crystal	symmetry	case	method	remark	result
gaseous Cr(CO)5(NCMe)	-	name: (acetonitrile)pentacarbonylchromium	G0W0@ωB97X-D3(BJ)//ωB97X-D3(BJ)	not checked against measurements	binding energy of occupied level 19 counted down from the HOMO, degenerate levels counted once 34.1 eV
β-silicon nitride	-	defect pair of antisite Si on the N sublattice and H at an interstitial site, N site surrounded by 3 Si atoms averaging 1.73 Å away, m$_{tot}$(q = +2) = 0 μB, m$_{tot}$(q = +1) = 1 μB, q = +1 not in its ground-state configuration	HISS	one charge is never the lowest (negative U); the pair isn't bound at some charges; such values missed their lab check	Franck–Condon relaxation energy in charge state +2 after a vertical transition from charge state +1 1.62 eV; Huang–Rhys S of the final charge state +2 after a vertical transition at the geometry of charge state +1 23; effective phonon frequency ħΩ for charge state +2 in the +2/+1 configuration coordinate diagram 67 meV; Franck–Condon relaxation energy in charge state +1 after a vertical transition from charge state +2 1.15 eV; Huang–Rhys S of the final charge state +1 after a vertical transition at the geometry of charge state +2 26; effective phonon frequency ħΩ for charge state +1 in the +2/+1 configuration coordinate diagram 39 meV
ferroelectric orthorhombic hafnium oxide	-	defect pair of a Mg atom occupying a Hf lattice site and a N atom occupying an O lattice site, charge +2, spin 1/2, on the O site with 3 Hf at a mean 2.10 Å, about C1 symmetry, nucleus: N with 2 O at 1.34 to 1.36 Å, 1 Mg at 2.29 Å and 1 Hf at 2.31 Å, part of the defect and with the most spin	HSE06	the electron may be partly the host's own	a$_{iso}$(¹⁴N) 35.9 MHz; ¹⁴N dipolar HFCC A$_{dip}$ (A∥ = A$_{iso}$ + 2A_dip) 36.7 MHz; C$_{Q}$(¹⁴N) 4.67 MHz; asymmetry parameter of the electric-field-gradient (EFG) tensor 0.35; Voronoi spin population of the atom 0.597 electrons; integrated s spin density inside the atomic PAW sphere 0.020 electrons
conversion of adsorbed HCOOH to adsorbed COOH plus adsorbed hydrogen on Ru(0001) covered beforehand by 1.3 DMPD per nm²	-	1.59 nm² cell, dmpd: 2,4-dimethylpentadienyl	RPBE//rev-vdW-DF2	not checked against measurements	surface reaction energy ΔE, each adsorbate in its own cell -0.59 eV
Mo_i in amorphous Ga$_{2}$O$_{3}$	-	q = +4, midgap Fermi level, mean over the most stable site in each supercell	r2SCAN	not checked against measurements; a learned potential made the glass; charge or spin leaves the guest in some cells	E$_{sol}$ vs. bulk Mo -2.76 eV
Ga-Zn-O in the amorphous phase (Ga:Zn at. ratio 1:5)	-	Zn atom (bonded to 5 O at 1.93 to 2.14 Å), pristine, quenched model 3	HSE06 on r2SCAN geometries	such values missed their lab check; a learned potential made the glass	C_Q (e²qQ/h) of ⁶⁷Zn 6.8 MHz
isolated Al adatom on Al(111) with 0.25 ML of Zr substituted into the surface layer	-	-	RPBE	not checked against measurements; the added element's arrangement is assumed	ΔE$_{hop}$, easy direction 0.193 eV
fluorinated α-Al2O3(0001), with 10.2 F per nm²	-	ligand transfer F* + Al(CH3)3 → CH3* + AlF(CH3)2, which hands CH3 to a top Al atom (originally bonded to 2 O and 2 F; already with 2 CH3 in place of as many F), 1.37 nm² cell	r2SCAN+rVV10	not checked against measurements; a state may be metastable; the starting surface has a lower form	energy change of reaction at infinite separation of reactants and products, using the lowest-energy form of the surface found 1.21 eV
hydrolysis of the Si–F bond of Si(OH)$_{3}$-F in water	-	no additional explicit waters, 1 M etchant, associative pathway	ωB97M-V/C-PCM//B3LYP-D4	this method missed its lab check	ΔG(separated reactants → reactant complex) at 25 °C 4.0 kJ mol⁻¹; ΔG(INT) vs. separated reactants (adduct, 25 °C) 40.0 kJ mol⁻¹; Gibbs free energy of TS2 (Si–F bond cleavage with H transfer) relative to the separated reactants at 25 °C 132.6 kJ mol⁻¹; Gibbs energy ΔG of the post-reactive complex relative to the reactants at infinite separation (25 °C) 36.4 kJ mol⁻¹
NbC	Fm-3m	interstitial N, under 1 bar each of NH3 and H2, if no compound forms	r2SCAN+rVV10 on rescaled r2SCAN geometries	not checked against measurements; the defect's cell may have distorted, which slightly raises its energy	base-10 logarithm of the solid solubility of nitrogen at 100 °C in atoms per matrix atom -55.2; base-10 logarithm of the solid solubility of nitrogen at 400 °C in atoms per matrix atom -29.4; base-10 logarithm of the solid solubility of nitrogen at 800 °C in atoms per matrix atom -17.3
inward F diffusion at the δ-Ni$_{2}$Si(100) surface with Ni termination	-	lattice setting b < a < c, most weakly held atom of the F overlayer at 5.7 × 10¹⁴ atoms/cm² (3 per cell), the remaining atoms left on the surface, initial state the most stable surface site, final state the most stable site at depth ≤ 2.15 Å	rev-vdW-DF2 + harmonic transition-state theory	not checked against measurements; the saddle leads to a state with another adatom moved	common logarithm of the first-order rate constant (s⁻¹) at 200 °C -20.5; common logarithm of the first-order rate constant (s⁻¹) at 300 °C -14.8; common logarithm of the first-order rate constant (s⁻¹) at 400 °C -10.7
reaction [Cr(C$_{6}$H$_{6}$O$_{7}$)(H$_{2}$O)$_{4}$]⁺ ⇌ [Cr(C$_{6}$H$_{5}$O$_{7}$)(H$_{2}$O)$_{3}$] + H$_{2}$O + H⁺ in aqueous solution	-	ligand, in any protonation state: citrate	r2SCAN-D4/SMD//B3LYP-D4 with no outer waters and a literature proton hydration energy	the same calculation in ωB97M-V/SMD missed its lab check; the method's mean absolute error on like measurements is 4.0 log units	pKa (25 °C) -5.2
MoCp2Cl2 adsorbed on Mo(110) precovered with 6.8 Cl per nm²	-	1.75 nm² cell	rev-vdW-DF2	this method missed its lab check on clean surfaces; an adsorbed state may be short-lived; it may split as it lands; it binds differently on the clean surface	change in E$_{ads}$ with respect to the pristine surface (positive = less strongly bound) 1.81 eV
(10$\bar{1}$0) surface of fluorinated wurtzite-type ZnO, 11.9 F atoms/nm²	-	ligand transfer F* + SiH4 → H* + SiH3F, which hands H to a top Zn atom (originally bonded to 4 F and 1 O), 1.34 nm² surface cell	transition-state theory on RPBE//r2SCAN+rVV10	r2SCAN+rVV10 missed its lab check on barriers; the surface is metastable, as it has a lower form	log10 of the reaction rate per free site (s⁻¹) from the gas at 1 Torr and 150 °C -11.7; log10 of the reaction rate per free site (s⁻¹) from the gas at 1 Torr and 250 °C -9.0; log10 of the reaction rate per free site (s⁻¹) from the gas at 1 Torr and 350 °C -7.1
(101) α-cristobalite SiO$_{2}$ bearing 4.9 OCH$_{3}$ groups per nm²	-	etch step (*O)3Si(OCH3) + HF(g) → (*O)3SiF + CH3OH(g) (HF replacing OCH3), 1.63 nm² surface cell	transition-state theory on HSE06-D3(BJ)//r2SCAN+rVV10 with a CCSD(T) cluster correction	r2SCAN+rVV10 missed its lab check on barriers	log10 of the reaction rate per free site in s⁻¹ from the gas phase at 1 Torr and 25 °C -14.0; log10 of the reaction rate per free site in s⁻¹ from the gas phase at 1 Torr and 250 °C -7.1; log10 of the reaction rate per free site in s⁻¹ from the gas phase at 1 Torr and 600 °C -3.4; log10 of the elementary-step rate constant in s⁻¹ from the adsorbed state at T = 25 °C -10.3; log10 of the elementary-step rate constant in s⁻¹ from the adsorbed state at T = 250 °C -0.8; log10 of the elementary-step rate constant in s⁻¹ from the adsorbed state at T = 600 °C 4.3
O vacancy near the interface of HfO$_{2}$/SiO$_{2}$ on Si(110)	-	0.5 Å into the amorphous SiO2 from interface 1, the upper (110) face of Si against SiO2, total charge +1, reaction: among the atoms of Si-H-Si, a step that breaks Si-H and forms Si-Si and O-H	r2SCAN	one path at one site in one model; the products have a lower arrangement; not checked against measurements	total-energy change from initial to final state 0.43 eV
silicon	-	defect pair of substitutional Au and substitutional Ga, charge +1, spin 1/2, about Cs symmetry, nucleus: Au with 3 Si at 2.42 to 2.44 Å and 1 Ga at 2.64 Å, part of the defect, 2.42 Å from the atom with the most spin	r2SCAN on HSE06 geometries	-	Voronoi spin population of the atom 0.149 electrons
SiCl2CH3(ads) → SiClCH3(ads) + Cl(ads) on HfSi(210) (Si termination, b < c < a setting)	-	-	harmonic transition-state theory on RPBE//rev-vdW-DF2	-	log₁₀ of the forward rate constant k$_{f}$ (s⁻¹) at 200 °C 12.3; log₁₀ of the forward rate constant k$_{f}$ (s⁻¹) at 300 °C 12.4; log₁₀ of the forward rate constant k$_{f}$ (s⁻¹) at 400 °C 12.5; log10(k$_{rev}$/s⁻¹) at 300 °C, per site at unit coverages 8.8
(010) β-Ga$_{2}$O$_{3}$ hydroxylated to 5.8 bridging and 5.8 terminal OH/nm²	-	Cl atom (in Cl3Zr; bonded to Zr; accepting an H bond from O) of the adsorbed product of the step O-H* + ZrCl4 → O-ZrCl3* + HCl, θ = 0.73 nm⁻²	r2SCAN ΔSCF on r2SCAN+rVV10 geometries	not checked against measurements; the product may have lower forms	Cl 2p3/2 binding energy shift relative to Cl bonded to Zr in gas-phase ZrCl$_{4}$ -2.12 eV; Cl 2p3/2 binding-energy shift excluding final-state relaxation, relative to Cl bound to Zr in gaseous ZrCl$_{4}$ -1.00 eV; electronic relaxation part of the chlorine 2p3/2 XPS shift, referenced to Cl attached to Zr in ZrCl$_{4}$ vapour -1.12 eV
the reaction cyclo[CCH(O)CH2CH2CCHCHCH2]* → cyclo[CCH(O)CH2CH2CCHCHCH]* + H* on Rh(100)	-	-	optB88-vdW//rev-vdW-DF2	not checked against measurements	surface reaction energy ΔE, each adsorbate in its own cell -0.26 eV
gaseous Si(OMe)	-	name: methoxosilicon	binary-encounter-Bethe (BEB) theory on G0W0 levels//ωB97X-D3(BJ)	not checked against measurements	electron ionization (EI) cross-section peak energy 68 eV
gas-phase reaction TaH$_{2}$(CH$_{3}$O)$_{3}$ + H$_{2}$ → TaH$_{3}$(CH$_{3}$O)$_{2}$ + CH$_{3}$OH	-	-	ωB97M-V//ωB97X-D3(BJ)	this method missed its lab check on transition metals' reaction enthalpies	enthalpy of reaction at 298 K 130.9 kJ mol⁻¹; free enthalpy of reaction Δ$_{r}$G at 100 °C and 1 bar 112.8 kJ mol⁻¹; free enthalpy of reaction Δ$_{r}$G at 200 °C and 1 bar 108.1 kJ mol⁻¹; free enthalpy of reaction Δ$_{r}$G at 300 °C and 1 bar 103.7 kJ mol⁻¹; free enthalpy of reaction Δ$_{r}$G at 400 °C and 1 bar 99.6 kJ mol⁻¹
Pt(111) clean surface	-	reaction OMe* → O* + CH3* (ligand's decomposition on a metal; following MeOH → OMe* + H), 1.07 nm² surface cell	r2SCAN+rVV10	not checked against measurements; its electronic state is in doubt	reaction energy ΔE -0.10 eV
8-formula-unit SrTiO$_{3}$ perovskite supercell with 6 Ca substituted for Sr and 6 Zr for Ti	-	one SQS supercell relaxed to zero stress, P1 symmetry, pseudocubic a ≤ b ≤ c	LDA	not checked against measurements; the perovskite cell's tilts and polarity may come from its cation order	average cation–anion–cation bond angle between linked octahedra 148.4 degrees; maximum deviation of the cell angles from 90° 1.5 degrees